A Ga atom (with a share of the trapped electrons; neighbours O at 1.85, 1.86 and 1.94 Å; nearest metal In at 2.70 Å; 1.84 Å from the defect) at an O vacancy holding one H (charge -1; as H on metal; the missing O was bonded to 2 In, 1 Ga and 1 Zn; nearest metals In at 1.7 Å, Ga at 1.8 Å, Zn at 2.3 Å, In at 2.5 Å and Zn at 3.8 Å) in amorphous In-Ga-Zn oxide (In:Ga:Zn = 4:1:1) was studied in HSE06 ΔSCF on r2SCAN geometries (remark: not checked against measurements; a learned potential made the glass; metals trap two of the electrons, and in HSE06 such forms are almost never as stable as charge +1; without the cell's charged background, about 0.2 eV higher per unit of positive charge), where its EB(Ga 2p) − ⟨EB(Ga 2p, defect-free film)⟩ equals -0.30 eV. the surface reaction C2H2* → CHC* + H* over η2-CuAl(001) (Al/Cu termination, b < c < a setting) was studied in harmonic transition-state theory on RPBE//rev-vdW-DF2, where its log10 of the rate constant of the forward reaction in s⁻¹ at 200 °C equals -4.8, its log10 of the rate constant of the forward reaction in s⁻¹ at 300 °C equals -1.7, its log10 of the rate constant of the forward reaction in s⁻¹ at 400 °C equals 0.5, its lg(k_rev/s⁻¹) at 300 °C, site-normalised, unit coverages equals 4.7 and its log10 of the probability of reaction per surface impingement from the gas at 300 °C equals -4.8. Within r2SCAN+rVV10//rev-vdW-DF2, solid In2(C2H6NO)2(Et)4 (C2H6NO has SMILES NCC[O-]) (molecular solid, P21/c, 2 f.u. per primitive cell, assumed isostructural with the aluminum analogue) (remark: the same calculation in rev-vdW-DF2 missed its lab check on differences between like compounds; melting and decomposition are ignored) is found to have a log10 of the vapor pressure in Pa at 25 °C of -4.9, a log10 of the vapor pressure in Pa at 75 °C of -1.6, a log10 of the vapor pressure in Pa at 125 °C of 0.8, a log10 of the vapor pressure in Pa at 175 °C of 2.7 and a temperature for a sublimation pressure of 1 Torr of 432 K. Within scalar-relativistic MP2, an isolated pair of neutral Re and Ir atoms (lowest electronic state found, head-on collision, by centre-of-mass energy) (remark: not checked against measurements; lacks spin-orbit coupling, which matters here) is found to have a minimum approach distance at an energy of 30 eV of 1.429 Å. P/1H-WS2 (one P atom, pristine free-standing monolayer) was studied in transition-state theory on rev-vdW-DF2 on r2SCAN+rVV10 geometries (remark: not checked against measurements; the atom probably desorbs more easily than it passes; rough, by a factor of ten or more; no tunnelling), where its log10 of the jump frequency in s⁻¹ from the landing site over the through-membrane barrier at 25 °C equals -53.3 and its log10 of the jump frequency in s⁻¹ from the landing site over the through-membrane barrier at 400 °C equals -17.2. Within r2SCAN on r2SCAN+rVV10 geometries, a C atom (in C2H6N; bonded to 3 H and N; C-N 1.46 Å) of reacted SiH(NMe2)3 (split into C4H12N2Si (on Ga and O), H (on Ga) and C2H6N (on Ga)) on clean β-Ga2O3(010) surface (adsorbate coverage of 0.73 per nm²) (remark: the surface is metastable, as it has a lower form; other products may be lower) is found to have a Bader atomic charge q(C) in the electronic ground state of 0.33 e, a Bader atomic charge q(C) in the core-hole final state, hole charge counted of -0.78 e and a gain in QTAIM electron population of the adsorbate due to the core hole (exaggerates the charge transfer) of 0.22. Within DFT-LDA, titanium-doped HfO2 in the polar Pca2_1 phase, Ti on 12.5% of cation sites (Hf28Ti4O64 SQS (one configuration), (001) film strained biaxially by 0%, collective polarization reversal, anions crossing the cation planes, Pbcm-mediated) (remark: not checked against measurements) is found to have a ΔEsw (switching barrier) of 134.7 meV per formula unit, a reaction energy of polarization switching, E_final − E_initial, without dopant rearrangement of 0.0 meV per formula unit and a c-axis spontaneous polarization, half the polarization change on switching of 67.7 μC/cm². P diffusion along the coincidence interface of Cu(111) with bcc Ta(110) (commensurate 14:10 supercell, rotated 10.2°, with Ta strained 3.1%/-2.7%) was studied in DFT (PBEsol) (remark: the same calculation in r2SCAN missed its lab check; an idealized interface), where its total activation energy for diffusion along [-101] equals 1.37 eV, its total activation energy for diffusion along [1-21] equals 1.37 eV, its change in diffusion activation energy from bulk to boundary (direction of lowest activation energy) equals -0.27 eV and its activation enthalpy of s·δ·Dgb relative to volume diffusion, lowest-energy direction equals -0.92 eV. Within r2SCAN meta-GGA, a Zn atom (bonded to 4 O; 3.68 Å from the defect) at interstitial H (charge -1; as H on metal; nearest metals Zn at 1.6 Å, Zn at 1.8 Å, Zn at 2.7 Å, Zn at 3.0 Å and Ga at 3.1 Å) in amorphous multicomponent oxide with In, Ga and Zn cations in a mole ratio of 1:1:4 (remark: such values missed their lab check; a learned potential made the glass; usually not the lowest form at this charge; the sign means little, as η is near 1) is found to have a C_Q (e²qQ/h) of ⁶⁷Zn of 18.5 MHz and an EFG asymmetry parameter η of 0.91. thermal Ir ALD (CpIr(COD) + O3) on Ir(100) (doses: 10 Pa for 2 s then 100 Pa for 10 s, with 5 s purges, cod: 1,5-cyclooctadiene) was studied in a mean-field microkinetic model on rev-vdW-DF2 (worse than guessing on published processes) (remark: this model missed its lab check; the model has no sink for the precursor's carbon, so any that stays limits growth; rests on which adsorbates are assumed to crowd each other; the precursor may go on decomposing, so the real window may end far lower; the film may be impure), where its minimum temperature of the ALD window, scanned from 50 to 400 °C equals 225 °C. a shorted capacitor of wurtzite Al0.67Sc0.33N (0001) between W(110) electrodes (8 cation planes thick, ordered alloy with zigzag chains of the rarer cation, bcc W strained to fit the film, abrupt single-domain model, with 1/3 N added for each outermost cation at its top interface, at the top electrode) was studied in PBEsol on r2SCAN+rVV10 geometries (remark: the same calculation in r2SCAN+rVV10 missed its lab check; includes any change in the interface's bonding), where its electron barrier with polarization pointing away from the electrode minus that with it pointing toward the electrode equals -0.35 eV. Within r2SCAN on HSE06 geometries, N on B's site in BN (F-43m) (charge -1, spin 1/2, about Cs symmetry, nucleus: N with 3 B at 1.48 to 1.51 Å, with the most spin) (remark: in a test radical the isotropic part was over 25% off the all-electron value) is found to have an a_iso(¹⁴N) of 73.5 MHz and a ¹⁴N anisotropic hyperfine constant b (A∥ = a + 2b) of 23.4 MHz. Within r2SCAN+rVV10//rev-vdW-DF2, the reaction Rh(acac)(cod)* + O* → Rh(acac)* + cyclo[CH(O)CH2CH2CHCHCH2CH2CH]* on Rh(100) (acac: acetylacetonate, cod: 1,5-cyclooctadiene) (remark: this method puts whole depositions too far uphill) is found to have a reaction energy E_rxn, non-interacting separate adsorbates of 0.24 eV. Within RPBE//r2SCAN+rVV10, the reaction Zr* + 4 F* + SiH4(g) → Zr vacancy + ZrHF3(g) + SiH3F(g) at a top Zr atom (originally bonded to 6 F; already out on the surface, 6.4 Å from its lattice site) on fluorinated (-111) surface of monoclinic ZrO2 with 18.0 F atoms per nm² (surface: rebuilt, cell area: 1.33 nm²) (remark: r2SCAN+rVV10 missed its lab check on which materials etch; the surface has many rebuilt forms, and lower ones may exist; the surface is metastable, as it has a lower form) is found to have an overall energy of reaction per atom etched of 2.03 eV. P21/c HfO2 co-doped with 12.5% V on the cation sublattice and 6.25% N on the anion sublattice (σ = 0, single SQS configuration, Hf28V4O60N4) was studied in r2SCAN+rVV10 (remark: not checked against measurements), where its mean electronic dielectric constant equals 5.03. Within HSE06 on r2SCAN geometries, an In atom (bonded to 6 O; 3.94 Å from the defect) at an O vacancy (charge +2; the missing O was bonded to 3 In; nearest metals In at 2.2 Å, In at 2.4 Å, In at 2.6 Å, In at 3.0 Å and In at 3.4 Å) in a-In2O3 (remark: such values missed their lab check, which had only other elements; a learned potential made the glass) is found to have a ¹¹⁵In quadrupolar coupling constant C_Q of -202 MHz. the gas-phase dissociative electron attachment e⁻ + SbMe2(OSiMe3) → SbMe(OSiMe3) + CH3⁻ was studied in B2GP-PLYP-D3(BJ)//ωB97X-D3(BJ) (remark: not checked against measurements), where its thermodynamic threshold energy at 0 K equals 2.52 eV. An antimony–vacancy defect pair (Sb_Ge–v_Ge) in diamond-cubic germanium (at the measured lattice, charge 0, spin 1/2, about Cs symmetry, nucleus: Sb with 3 Ge at 2.64 to 2.66 Å, part of the defect, 3.56 Å from the atom with the most spin) was studied in HSE06 hybrid DFT, where its ¹²¹Sb nuclear quadrupole coupling constant equals 205 MHz, its EFG asymmetry parameter η equals 0.24, its N↑ − N↓ in the atom's Voronoi cell equals 0.017 electrons, its atomic s spin population ρs (PAW sphere) equals 0.007 electrons, its local p-channel spin population (PAW-sphere projection) equals -0.001 electrons and its d-orbital spin population in the atom's PAW sphere equals 0.003 electrons. Within r2SCAN ΔSCF on r2SCAN+rVV10 geometries, a surface Ru atom (bonded to 9 Ru, and to N of the adsorbate; 1.1 Å below the adsorbate-free surface's top heavy atom) beside reacted SiH2(NHtBu)2 (split into C8H20N2Si (on O and Ru) and 2 × H (on Ru)) on Ru(0001), with a quarter layer of O in hcp hollows (2×2) (coverage 0.57 per nm²) (remark: its lab check passed, but had no case like this; other products may be lower) is found to have an EB(Ru 3d5/2) (EF = 0, calibrated to one experimental line) of 279.90 eV, a XPS chemical shift of Ru 3d5/2 from the substrate component of -0.09 eV, an initial-state contribution to the Ru 3d5/2 core-level shift relative to the substrate peak of -0.08 eV and a final-state contribution to the Ru 3d5/2 core-level shift relative to the substrate peak of -0.01 eV. H3PO4-mediated Si–O bond scission in aqueous Si(OH)3-OTi(OH)3 (a molecular model of titanium silicate) (3 additional explicit H₂O, etchant at 1 mol L⁻¹, associative reaction path) was studied in ωB97M-V/C-PCM//B3LYP-D4 (remark: this method missed its lab check; includes the metal's uptake of water; the metal may hold too few waters; forms with a further bridge, which can be much lower, were left out), where its relative Gibbs energy of the pre-reactive complex (25 °C, separated reactants as zero) equals -23.0 kJ mol⁻¹, its Gibbs free energy of the first transition state (Si-O bond formation) relative to the separated reactants at 25 °C equals 12.7 kJ mol⁻¹, its free energy ΔG of the reaction intermediate referenced to infinitely separated reactants (adduct, 25 °C) equals 5.2 kJ mol⁻¹, its ΔG‡(TS2) with respect to the separated reactants for Si–O bond scission at 25 °C equals 42.7 kJ mol⁻¹ and its Gibbs free energy change from the separated reactants to the product complex at 25 °C equals 0.3 kJ mol⁻¹. Within RPBE//r2SCAN+rVV10, the reaction Si(dmae)2* + Hdmae(g) → Si(dmae)3* + H* (on O) (dmae = 2-dimethylaminoethoxide) at a top Si atom (originally bonded to 4 O) on amorphous SiO2 with 1.4 free OH per nm² (1.45 nm² cell) (remark: not checked against measurements; a state is an ion pair, not a neutral adsorbed molecule; a state may be metastable; another Si also takes a fifth neighbour, which the equation doesn't show; crowded by its periodic images; one patch of a glass that a learned potential made; the site is in a strained three-membered ring; the surface is metastable, as it has a lower form) is found to have a ΔE_uptake of the ligand of -1.06 eV. The reaction Zr(NMe2)4 → Zr(NMe2)3* + NMe2* (dissociative adsorption) on bare wurtzite ZnO(10-10) (1.34 nm² cell) was studied in r2SCAN+rVV10, where its Zr-O bond length of the newly formed bond in the product equals 2.12 Å and its N-Zn bond length of the newly formed bond in the product equals 1.92 Å. an unsupported (100) film of bct (P42/mnm) AlN, 6 cation layers thick (Miller indices referred to a 5.3 × 5.3 × 3.1 Å cell, 2×1 surface cell, 2 H2O adsorbed per 33 Å² cell on each surface) was studied in one-shot HSE06 on r2SCAN+rVV10 orbitals and geometries (remark: not checked against measurements; sensitive to the arrangement of H; the k-mesh can miss a band edge), where its EA (bulk band edge, mean of both faces) equals 1.96 eV. Within CCSD(T)//ωB97X-D3(BJ), the gas-phase dissociative electron attachment e⁻ + SiF3(NEt2) → SiF3⁻ + NEt2 (remark: not checked against measurements) is found to have a thermodynamic threshold energy at 0 K of 2.20 eV.